r2SCAN gives SrLa2Cu2O7 (space group I4/mmm, #139) (remark: the crystal is unstable) an energy required to liberate one O2 molecule of 1.32 eV per molecule.
r²SCAN+U predicts that PbTi2O6 (space group C2/m, #12) (remark: the crystal is unstable) has an energy required to liberate one O2 molecule of -0.02 eV per molecule.
r²SCAN+U gives Cs9K3Fe2W4O24 (space group P-3m1, #164) (remark: the crystal is unstable) an energy required to liberate one O2 molecule of -1.28 eV per molecule.
r²SCAN+U gives FeGa(AsO4)2 (space group I-4) (species: O2) an energy required to liberate one O2 molecule of 3.12 eV per molecule and a first-step weight loss due to O2 release of 2.4 %.
r²SCAN+U predicts that Sr2FeTiO6 (space group P4/mmm, #123) (remark: the crystal is unstable) has an energy required to liberate one O2 molecule of 0.82 eV per molecule.
r2SCAN gives CrPaO5 (space group P2_1/c, #14) an energy required to liberate one O2 molecule of 0.72 eV per molecule and a first-step weight loss due to O2 release of 2.2 %.
r²SCAN+U predicts that W(AsO3)(AsO4) (space group C2) (remark: the crystal is unstable) has an energy required to liberate one O2 molecule of 0.81 eV per molecule.
r²SCAN+U predicts that TlTiTaO6 (space group P21/c) (remark: the crystal is unstable) has an energy required to liberate one O2 molecule of 0.81 eV per molecule.